{"compound": "tetragonal (P42/nmc) phase of ZrO2 doped with Er on 12.5% of cation sites, with 3.12% of the O sites vacant for charge compensation", "system": "zero external stress, random alloy modelled by one Zr28Er4O62 SQS", "method": "r2SCAN+rVV10", "density [g/cm³]": 6.473, "effective polar phonon frequency [cm-1]": 244}